Calculated properties

At the ωB97M-V//r2SCAN+rVV10 level, AlCl₃ on am-InGaZnO₄ with a surface OH concentration of 6.9×10¹⁴ cm⁻² (undissociated, 0.86 molecules/nm²) (remark: not checked against measurements; one small patch, and a learned potential made the glass; counts from the monomer, though the vapour can be largely dimers; the surface is metastable, as it has a lower form; a bond of the surface opens) shows an Ead (negative values indicate attraction to the surface) of -2.97 eV.

According to RPBE ΔSCF on r2SCAN+rVV10 geometries, an O atom (bonded to H and C, and to Ti of the surface) of intact adsorbed acetylacetone (enol) on bare C54-TiSi2(001) (coverage 0.64 per nm²) (remark: not checked against measurements; the thin slab distorts; the surface is metastable, as it has a lower form) has a core-level O 1s binding-energy shift (relative to O bonded to H and C in gaseous Hacac, after adding the adsorbate-free surface's work function) of -1.72 eV.

According to rev-vdW-DF2//r2SCAN+rVV10, the etch step *AlF + *F → AlF2(g) (the Al is an adatom, and takes F from the terrace) on (111) surface of aluminum carrying 8.2 F per nm² on the terrace (1.10 nm² surface cell) (remark: not checked against measurements; other bonds change too) has an Ea from the initial state of the path of 0.04 eV and a reverse barrier height referenced to the adsorbed products of 0.58 eV.

According to HSE06 ΔSCF on r2SCAN+rVV10 geometries, a surface In atom (bonded to 5 O; 1.7 Å below the surface's top heavy atom; one of 3 alike) of hydroxylated bixbyite In2O3(111), with 3.4 bridging OH per nm² has an indium 3d5/2 core-electron binding energy shift (ΔCEBE) from the same level in the substrate of 0.56 eV.

At the HSE06 (partly with r2SCAN force constants) + T-matrix and Boltzmann transport level, Mg replacing C in 3C-SiC in No. 216 (net charge +4, off-centre Mg in the optimised geometry, akin to an interstitial with an adjacent vacancy, scattering by mobile carriers omitted) (remark: the same calculation in r2SCAN missed its lab check on dopants that give free carriers; the defect's scattering is probably a little low; may not be converged in the phonon mesh; from a small supercell, whose images affect the defect strongly) shows a number density of defects degrading the 300 K lattice thermal conductivity by 10% of 1.6e+18 per cm³ and a number density of defects degrading the 300 K lattice thermal conductivity by 50% of 3.4e+19 per cm³.

At the optB88-vdW//rev-vdW-DF2 level, the reaction MoO(OH)Cl2* → MoOCl2* + OH* on Si-terminated Mo3Si(110) (remark: this method puts whole depositions too far uphill) shows a ΔE of reaction with adsorbates at infinite separation of -0.01 eV.

According to optB88-vdW//rev-vdW-DF2, the reaction Ru(C6H6)(tmm)(g) + 4 O2(g) → Ru(s) + C6H6(g) + 4 CO2(g) + 3 H2(g) (tmm: trimethylenemethane) (remark: this method missed its lab check, putting depositions too far uphill) has an electronic energy of reaction of -17.52 eV, a Gibbs free energy change at 200 °C for gaseous reactants and products each at 1 bar of -19.59 eV, a Gibbs free energy change at 300 °C for gaseous reactants and products each at 1 bar of -19.93 eV and a Gibbs free energy change at 400 °C for gaseous reactants and products each at 1 bar of -20.29 eV.

At the DFT-LDA level, Ti-doped m-HfO₂ (P21/c), 6.25 cat% Ti (on a (001) polar-phase template at +1% epitaxial strain, in its own energetically favored orientation, one Hf₃₀Ti₂O₆₄ quasirandom configuration) (remark: not checked against measurements) shows a one third of the trace of the static dielectric tensor at fixed strain of 19.2, a clamped out-of-plane static dielectric constant with the long axis normal to the film and the 2-fold axis in-plane of 15.5, an average high-frequency dielectric constant ε∞ of 5.15, a lowest principal static dielectric constant at constant strain of 15.1, an intermediate principal static dielectric constant at constant strain of 20.7 and a largest principal static εr at constant strain of 21.8.